[SevenNet-0 (machine-learned potential)] AuCrTe2 [R-3m]: formation energy = -0.2 eV/atom
[N12] triclinic SrCa₃Al₄O₁₀ [P1] (remark: doubtful: it includes the strain energy of another functional's geometry): formation energy = -3.0 eV/atom